First-principles data

We ran r2SCAN+rVV10 on BeKSbSe3 (space group P21/m, no. 11) and found that its distance between the nearest beryllium and selenium atoms is 2.25 Å, its distance between the nearest antimony and selenium atoms is 2.59 Å and its distance between the nearest potassium and selenium atoms is 3.29 Å. When NpSc2Cs3Se6 (space group C2/m, no. 12) is calculated with r2SCAN+rVV10, the distance between the nearest scandium and selenium atoms is 2.76 Å, the distance between the nearest neptunium and selenium atoms is 2.92 Å and the distance between the nearest cesium and selenium atoms is 3.47 Å. We ran r2SCAN+rVV10 on Tl5Br6 (space group C2/m, no. 12) and found that its distance between the nearest thallium and bromine atoms is 3.02 Å. When Sn2AgBrCl4 (space group C2/m, no. 12) is calculated with r2SCAN+rVV10, the distance between the nearest silver and chlorine atoms is 2.74 Å, the distance between the nearest tin and chlorine atoms is 2.80 Å and the distance between the nearest tin and bromine atoms is 3.12 Å. When Rb3Fr5F8 (space group R-3m, no. 166) is calculated with r²SCAN, the distance between the nearest rubidium and fluorine atoms is 2.89 Å and the distance between the nearest francium and fluorine atoms is 2.99 Å. We ran r²SCAN on Ga12RhLa4 (space group Im-3m, no. 229) and found that its distance between the nearest rhodium and gallium atoms is 2.59 Å, its NN Ga–Ga separation is 2.89 Å and its distance between the nearest lanthanum and gallium atoms is 3.14 Å. When CuThSi (space group P-6m2, no. 187) is calculated with r²SCAN, the distance between the nearest copper and silicon atoms is 2.37 Å and the distance between the nearest thorium and copper atoms is 3.15 Å. When AuCu3-type Sn3Th (space group Pm-3m, no. 221) is calculated with r²SCAN, the distance between the nearest thorium and tin atoms is 3.35 Å. We ran r2SCAN+rVV10 on Rb2LiUTe4 (space group P2/m) and found that its distance between the nearest uranium and tellurium atoms is 2.92 Å, its distance between the nearest lithium and tellurium atoms is 3.04 Å and its distance between the nearest rubidium and tellurium atoms is 3.58 Å. We ran r²SCAN on Co2EuSi2 (space group I4/mmm, no. 139) and found that its distance between the nearest cobalt and silicon atoms is 2.26 Å and its distance between the nearest europium and silicon atoms is 3.08 Å. We ran r2SCAN+U on UMnPb2O6 (space group C2/m, no. 12) and found that its distance between the nearest uranium and oxygen atoms is 1.98 Å, its distance between the nearest manganese and oxygen atoms is 2.18 Å and its distance between the nearest lead and oxygen atoms is 2.50 Å. We ran r²SCAN on Ga2Mg2Ca (space group C2/m, no. 12) and found that its NN Ga–Ga separation is 2.53 Å, its distance between the nearest magnesium and gallium atoms is 2.72 Å and its distance between the nearest calcium and gallium atoms is 3.20 Å. When BiAgCsBr5 (space group C2/c, no. 15) is calculated with r2SCAN+rVV10, the distance between the nearest silver and bromine atoms is 2.67 Å, the distance between the nearest bismuth and bromine atoms is 2.85 Å and the distance between the nearest cesium and bromine atoms is 3.52 Å. When WNb2Sc3C6 (space group C2/m, no. 12) is calculated with r²SCAN, the distance between the nearest tungsten and carbon atoms is 2.19 Å, the distance between the nearest niobium and carbon atoms is 2.22 Å and the distance between the nearest scandium and carbon atoms is 2.30 Å. When Fr2GeCl4 (space group I4/mmm, no. 139) is calculated with r2SCAN+rVV10, the distance between the nearest germanium and chlorine atoms is 2.63 Å and the distance between the nearest francium and chlorine atoms is 3.52 Å. We ran r²SCAN on Ca3N2 (space group P-3m1) and found that its distance between the nearest calcium and nitrogen atoms is 2.34 Å. We ran r2SCAN+rVV10 on RbSeH (space group P21/m, no. 11) and found that its distance between the nearest hydrogen and selenium atoms is 1.47 Å and its distance between the nearest rubidium and selenium atoms is 3.50 Å. We ran r²SCAN on Ga3La4 (space group R-3, no. 148) and found that its distance between the nearest lanthanum and gallium atoms is 3.16 Å. When WCuAl2 (space group Cmmm) is calculated with r²SCAN, the distance between the nearest copper and aluminum atoms is 2.71 Å and the distance between the nearest tungsten and aluminum atoms is 2.71 Å. We ran r²SCAN on V6WRh (space group Cmmm) and found that its distance between the nearest vanadium and tungsten atoms is 2.58 Å, its NN V–V separation is 2.59 Å and its distance between the nearest vanadium and rhodium atoms is 2.61 Å. We ran r²SCAN on IrRh2Mo (space group Ama2, no. 40) and found that its distance between the nearest molybdenum and rhodium atoms is 2.68 Å and its distance between the nearest rhodium and iridium atoms is 2.69 Å. When PdY6Te2 (space group P-62m, no. 189) is calculated with r2SCAN+rVV10, the distance between the nearest yttrium and palladium atoms is 2.87 Å and the distance between the nearest yttrium and tellurium atoms is 3.23 Å. When RbPa(BO3)2 (space group C2/c) is calculated with r²SCAN, the distance between the nearest boron and oxygen atoms is 1.37 Å, the distance between the nearest protactinium and oxygen atoms is 2.16 Å and the distance between the nearest rubidium and oxygen atoms is 2.84 Å. When BeZnSe2 (space group P3m1, no. 156) is calculated with r²SCAN, the distance between the nearest beryllium and selenium atoms is 2.23 Å and the distance between the nearest zinc and selenium atoms is 2.40 Å. When LaScGa2 (space group Fm-3m) is calculated with r²SCAN, the distance between the nearest lanthanum and gallium atoms is 3.10 Å and the distance between the nearest scandium and gallium atoms is 3.10 Å. We ran r2SCAN+rVV10 on SrKSb (space group P4/nmm, no. 129) and found that its distance between the nearest strontium and antimony atoms is 3.30 Å and its distance between the nearest potassium and antimony atoms is 3.46 Å. We ran r²SCAN on Ba3LaAg4 (space group P4/mmm) and found that its NN Ag–Ag separation is 3.17 Å, its distance between the nearest lanthanum and silver atoms is 3.25 Å and its distance between the nearest barium and silver atoms is 3.49 Å. When LaMg7Ag5 (space group Imm2) is calculated with r²SCAN, the NN Ag–Ag separation is 2.78 Å, the distance between the nearest magnesium and silver atoms is 2.81 Å, the NN Mg–Mg separation is 3.00 Å and the distance between the nearest lanthanum and magnesium atoms is 3.30 Å. When AuPtTi2 (space group P4/mmm, no. 123) is calculated with r²SCAN, the distance between the nearest titanium and platinum atoms is 2.77 Å and the NN Au–Au separation is 2.85 Å. When Ga12CuMg3 (space group P4/mmm, no. 123) is calculated with r²SCAN, the distance between the nearest copper and gallium atoms is 2.77 Å, the NN Ga–Ga separation is 2.77 Å and the distance between the nearest magnesium and gallium atoms is 2.89 Å. We ran r2SCAN+rVV10 on C10H9BrN2O3 (space group P-1) and found that its distance between the nearest hydrogen and oxygen atoms is 1.02 Å, its distance between the nearest hydrogen and nitrogen atoms is 1.03 Å, its distance between the nearest carbon and hydrogen atoms is 1.08 Å, its distance between the nearest carbon and oxygen atoms is 1.23 Å, its NN N–N separation is 1.29 Å and its distance between the nearest carbon and nitrogen atoms is 1.32 Å. We ran r2SCAN+rVV10 on UZnCsS3 (space group Cmcm, no. 63) and found that its distance between the nearest zinc and sulfur atoms is 2.30 Å, its distance between the nearest uranium and sulfur atoms is 2.82 Å and its distance between the nearest cesium and sulfur atoms is 3.52 Å.